First-principles data

* amorphous InGaZnO_x (In/Ga/Zn molar ratio 1/4/1), O atom (bonded to 2 Ga and 1 Zn; 4.00 Å from the defect) at an O vacancy (charge 0; the missing O was bonded to 1 In, 1 Ga and 1 Zn; nearest metals Ga at 1.5 Å, In at 1.6 Å, Zn at 2.2 Å, Ga at 3.3 Å and Ga at 3.6 Å): LAK on r2SCAN geometries (remark: such values missed their lab check; a learned potential made the glass) ¹⁷O QCC (C_Q) 4.17 MHz
* zinc-blende GaP [F-43m], In migration by the interstitial mechanism, path: the lowest for long-range travel, charge +1: r2SCAN (remark: not checked against measurements) activation barrier for hopping 1.20 eV
* bare Nb(110), ordered monolayer of the amine C8H19N (R-NH2 → RNH2*, R = octyl), 4.34 molecules per nm², 1 per cell: BEEF-vdW on rev-vdW-DF2 geometries (remark: not checked against measurements) ΔE_rxn per molecule (vs uncoated surface + gas, negative if favourable) -1.24 eV, bare-surface work function Φ_0 4.68 eV
* reaction tmm* → CH2C(CH)CH2* + H* on Al/Ru-terminated RuAl(110), tmm: trimethylenemethane: harmonic transition-state theory on r2SCAN+rVV10//rev-vdW-DF2 (remark: the same calculation in rev-vdW-DF2 missed its lab check on barriers; the slab's lower magnetic state isn't used) log10(k_f/s⁻¹) at 200 °C 10.1, log10(k_f/s⁻¹) at 300 °C 10.6, log10(k_f/s⁻¹) at 400 °C 10.9, log10 k_b (s⁻¹ per site, unit coverages) at 300 °C 7.7
* a-HfSiO4, reaction Si-O + NH3 → Si-NH2 + H-O of one molecule with one Si-O bond, one typical bond, r = 1.62 Å, θ(Si–O–Si) = 133°, nearest neighbors of attacked Si: 4 O, of leaving O: 2 Si: r2SCAN+rVV10 (remark: barely checked against measurements; a learned potential made the glass; other bonds change too; probably about 0.2 eV too low, to judge by coupled cluster on molecules; the search is unsure in glasses with a metal; a higher saddle may lie on the way; the search may have missed a lower form) energy of the activated complex relative to the free gas and the bare glass 0.75 eV
* amorphous oxide of Ga and Zn in the atomic ratio 1:2, O atom (bonded to 2 Ga and 1 Zn; to 2 Ga and 2 Zn without the defect; 2.67 Å from the defect) at interstitial H (charge +1; as a hydroxyl; nearest metals Zn at 2.3 Å, Zn at 2.4 Å, Ga at 2.5 Å, Zn at 2.5 Å and Zn at 2.5 Å): HSE06 on r2SCAN geometries (remark: such values missed their lab check; a learned potential made the glass) ¹⁷O QCC (C_Q) 4.99 MHz
* clean (100)-oriented TiN surface, Si atom (in I3Si; bonded to 3 I, and to Ti of the surface) of reacted SiI4 (split into I3Si (on Ti) and I (on Ti)), adsorbed at an areal density of 0.86/nm²: RPBE ΔSCF on r2SCAN+rVV10 geometries (remark: not checked against measurements; other products may be lower) work-function-corrected Si 2p3/2 binding energy shift vs. Si with 4 bonded I neighbours in SiI4 vapour (Φ of the adsorbate-free surface added) -4.92 eV
* alpha-Al2O3 [R-3c], C on Al's site, net spin 1 μB at charge 0 and 0 μB at charge -1: DD-r2SCAN (remark: it has rearranged away from the named sites; such barriers missed their lab check, and real ones can be far lower) electron capture barrier E_b (classical, CCD, initial charge state q = 0) 0.19 eV, nonradiative electron capture barrier in the Marcus approximation, charge state 0 before capture 0.09 eV, classical barrier to hole trapping by the defect in charge state -1, from configuration-coordinate curves 1.82 eV, Marcus-theory energy barrier to hole capture, initial charge -1 0.98 eV
* amorphous InGaZnO_x (In/Ga/Zn molar ratio 3/1/1), In atom (bonded to 5 O and 1 H; to 5 O without the defect; 1.95 Å from the defect) at interstitial H (charge -1; as H on metal; nearest metals Zn at 1.9 Å, In at 1.9 Å, In at 2.1 Å, In at 3.1 Å and In at 3.2 Å): HSE06 on r2SCAN geometries (remark: such values missed their lab check, which had only other elements; a learned potential made the glass; usually not the lowest form at this charge; includes a lasting rearrangement of the glass) ¹¹⁵In nuclear quadrupole coupling constant (C_Q) -245 MHz
* HZO [Pc], Ag_Hf center, μ_tot(q = -1) = 0 μB, μ_tot(q = -2) = 1 μB: HISS generalized coordinate change ΔQ, charge states -1/-2 2.06 amu^½ Å, largest atom displacement on changing charge state, -1/-2 0.16 Å
* silicon (space group Fd-3m) substitutionally doped with beryllium to 7.7×10²⁰ atoms/cm³ (1.56 atomic percent), periodic neutral impurities, r2SCAN lattice of the undoped host, spin-orbit coupling neglected: HSE06 on r2SCAN geometries (remark: not checked against measurements) dopant-induced energy shift of the lowest-lying state split from the valence-band edge -0.682 eV, weight of the lowest split VBM level in the spectral function 9 %, doping-induced shift of the second-lowest VBM-derived level 0.263 eV, spectral weight in the next-to-lowest level arising from valence band edge splitting 90 %
* trimolybdenum silicide [Pm-3n], suspended (111)-oriented film, 0.74 nm in thickness,, 11-atomic-layer slab with two Si-terminated surfaces: RPBE on rescaled r2SCAN geometries (remark: this method missed its lab check on elements' work functions) WF 4.17 eV
* initially bare MgO(100) in which 8.5 O per nm² have been substituted by S, cell area 1.41 nm²: HSE06//r2SCAN+rVV10 (remark: a rebuilt layer, which a real surface needn't reach) E_VBM − E_vac for the upper half of the slab -6.81 eV, lowest unoccupied eigenvalue of the upper half of the slab, aligned to the vacuum level -2.81 eV
* amorphous Ga2O3, O atom (bonded to 3 Ga; 2.71 Å from the defect) (the lower in coupling of 2 such) at interstitial H (charge -1; as H on metal; nearest metals Ga at 1.6 Å, Ga at 2.3 Å, Ga at 3.0 Å, Ga at 3.1 Å and Ga at 3.2 Å): HSE06 on r2SCAN geometries (remark: such values missed their lab check; a learned potential made the glass; usually not the lowest form at this charge) ¹⁷O QCC (C_Q) 4.92 MHz
* Ta(110) surface, no adsorbates or surface termination groups, reaction OMe* → H2C=O* + H* (ligand's decomposition on a metal; following MeOH → OMe* + H), surface supercell of 1.23 nm²: rev-vdW-DF2//r2SCAN+rVV10 ΔE‡ 0.87 eV, ΔE‡_rev 1.09 eV
* CH3OH adsorbed on Mo(321) precovered with 3.0 (CH3)3CN per nm², 1.67 nm² cell: rev-vdW-DF2 (remark: the layer has a lower arrangement that the search missed; the search may have missed a lower arrangement of the layer) total net Bader charge summed over the adsorbate atoms -0.06 e, work-function difference between the surface with and without the adsorbate -0.23 eV, highest harmonic vibrational frequency of the adsorbate 3146 cm⁻¹
* ruthenium monosilicide [Pm-3m], pulled along [111] under a steady isostatic pressure of 4 GPa, otherwise free to deform, stress and strain zeroed after pressurization: r2SCAN (remark: past the first instability in r2SCAN) H(ε = 25%) − H(ε = 0) in tension 305.9 meV/atom, H(ε = 27.5%) − H(ε = 0) in tension 344.7 meV/atom, H(ε = 30%) − H(ε = 0) in tension 382.6 meV/atom, H(ε = 32.5%) − H(ε = 0) in tension 419.7 meV/atom
* hexagonal La2O3 [P-3m1], F on O's site next to Hf on La's site, charge -1, spin 1/2, on the O site with 6 La at a mean 2.73 Å, about C1 symmetry, nucleus: F with 5 La at 2.59 to 2.95 Å and 2 O at 2.92 to 2.97 Å, part of the defect, 2.76 Å from the atom with the most spin: PBEsol on HSE06 geometries (remark: the cell is far too small for this state; in a test radical the isotropic part was over 25% off the all-electron value) isotropic ¹⁹F hyperfine coupling constant 10.1 MHz, ¹⁹F axial hyperfine parameter (A∥ − a_iso)/2 0.70 MHz
* CHOH(ads) → HCO(ads) + H(ads) on Al-terminated D023-ZrAl3(110): r2SCAN+rVV10//rev-vdW-DF2 (remark: the same calculation in rev-vdW-DF2 missed its lab check) activation energy (E_a) relative to the adsorbed reactant state 0.66 eV
* bare AlN(10-10), C atom (in C2H6N; bonded to 3 H and N; C-N 1.45 Å; one of 2 alike) of reacted Sn(NMe2)4 (split into C4H12N2Sn (on Al and N), C2H6N (on Al and N) and C2H6N (on Al)), coverage 0.59 per nm²: r2SCAN+rVV10 (remark: other products may be lower) minimum C–H bond length 1.10 Å, maximum bond distance r_max(C–H) 1.12 Å, height relative to the topmost heavy atom of the surface before adsorption 2.4 Å
* α-quartz SiO2 [P3221], C on Si's site next to Zr on Si's site, in its lowest form at each charge: HSE06 (remark: the supercell may bias an open shell's anisotropy; not checked against measurements) gradient of formation energy against tensile biaxial strain, (001) plane, charge +1, p-type limit (E_F at VBM) -95 meV/%, minimum ∂E_form/∂ε over orientations, uniaxial tension along [100] with lateral relaxation, charge state +1, Fermi level at E_v -52 meV/%, formation energy change per unit tensile strain under [100] uniaxial stress, highest value over orientations, q = +1, E_F at the valence band maximum -34 meV/%
* Br-terminated Si(100)-(2×1) (one Br per dimer atom), etch step (*Si)2(*SiBr)SiBr + HF(g) → (*Si)2SiBrF + *SiHBr (HF breaking the Si-Si dimer bond), in-plane cell area of 1.18 nm²: rev-vdW-DF2//r2SCAN+rVV10 (remark: not checked against measurements) adsorption energy ΔE_ads of the unreacted species (more negative = more strongly bound) -0.18 eV, ΔE_rxn from isolated reactants to product -0.16 eV
* Al2O3 on (0001) Al0.25Ga0.75N, O atom (bonded to 2 Al at 1.84 to 1.87 Å and 1 Ga at 1.85 Å; 3.0 Å from the defect's centre; 0.8 Å into the amorphous Al2O3 from the interface at the Ga face (0001) of Al0.25Ga0.75N) at a Ga dangling bond (backed by three N) with added OH (charge 0; 0.3 Å into the amorphous Al2O3 from the interface at the Ga face (0001) of Al0.25Ga0.75N) in a stack: HSE06 ΔSCF (remark: atoms' shifts narrowly missed their lab check; one small model of the interface; the glass has partly ordered) oxygen 1s binding energy minus its average over the interior of the amorphous Al2O3 lacking the defect -0.26 eV
* Cu [Fm-3m], cleavage through a sheet of In on Cu sites in the (111) plane, 6.03 In per nm² or 1 per 3 primitive cells of the plane, neutral cell, cut between atomic planes 2.06 Å apart: r2SCAN+rVV10 on r2SCAN geometries (remark: not checked against measurements) Griffith work of fracture after relaxation (both fracture surfaces together) 2.48 J m⁻²
* adsorbate-free β-Si3N4(10-10), surface Si atom (bonded to 3 N, and to C of the adsorbate; 0.4 Å above the adsorbate-free surface's top heavy atom) beside intact adsorbed GaMe3, adsorbed at an areal density of 0.76/nm²: r2SCAN on r2SCAN+rVV10 geometries (remark: partly dissociated, with a bond stretched by over 18%; at best metastable, as a reacted form is lower) ground-state Bader charge of Si 3.05 e, Bader charge on core-ionised Si, counting the hole's positive charge 2.85 e
* bare Rh(111) following iodine adsorption, 5.4 × 10¹⁴ cm⁻² I added, cell area 0.75 nm²: RPBE//r2SCAN+rVV10 (remark: r2SCAN+rVV10 missed its lab check on level shifts; r2SCAN+rVV10's magnetism here may be an artefact) work function (WF) 4.08 eV, ΔΦ relative to the unmodified surface -0.91 eV
* gas-phase ligand-exchange reaction Mo(CH2CHCH2)4 + SiH2Cl2 → Mo(CH2CHCH2)3Cl + SiH2ClCH2CHCH2: PW6B95-D3(BJ)//ωB97X-D3(BJ) (remark: not checked against measurements) ΔH of reaction at 298 K 30.6 kJ mol⁻¹
* polar Pca2₁ phase of Hf0.5Zr0.5O2 with 6.25 cat.% Ba and compensating vacancies on 3.12% of O sites, on a (001) polar-phase template at 0% epitaxial strain, in its own energetically favored orientation, one Hf15Zr15Ba2O62 quasirandom configuration: PBEsol (remark: not checked against measurements) energy difference from the polar Pca2_1 film, E − E_film(Pca2_1) 0.0 meV per formula unit
* zirconium [P63/mmc], vacancy-mediated migration of Mn, substituting for Zr, as a complex with a vacant Zr site: r2SCAN (remark: not checked against measurements) migration barrier within the (001) plane 0.98 eV, upper bound on the 3D migration barrier 1.04 eV, highest saddle-point energy for solute jumps, relative to the most stable solute–vacancy pair 0.98 eV, solute–vacancy binding energy (positive = attractive) 0.01 eV
* amorphous InGaZnO_x (In/Ga/Zn molar ratio 2/3/1), Zn atom (bonded to 4 O; 4.00 Å from the defect) at interstitial H (charge -1; as H on metal; nearest metals Ga at 1.6 Å, Ga at 2.3 Å, Ga at 2.5 Å, Ga at 2.7 Å and Ga at 3.0 Å): HSE06 on r2SCAN geometries (remark: such values missed their lab check; a learned potential made the glass; usually not the lowest form at this charge) ⁶⁷Zn quadrupolar coupling constant C_Q 21.1 MHz
* GaN(0001) with θ(OH) = 0.75 and θ(H2O) = 0.25 per top-layer Ga atom, reaction O-H* + Si2Cl6 → O-Si(SiCl3)Cl2* + HCl (first ligand exchange; SiCl3 = trichlorosilyl), surface supercell of 1.05 nm²: ωB97M-V//r2SCAN+rVV10 (remark: not checked against measurements; the polar slab has an unscreened field) reaction energy from separated reactants to separated products -0.75 eV
* monoclinic zirconia, H_i–Ca_Zr pair, charge -1, atom: O with 3 Zr at 2.10 to 2.21 Å and 1 Ca at 2.29 Å, 2.3 Å from the defect: PBEsol ΔSCF on r2SCAN geometries (remark: such values missed their lab check) O 1s core-level shift relative to the same site in the perfect crystal -0.56 eV, ΔE_B(O 1s) relative to the perfect-crystal O site average -0.33 eV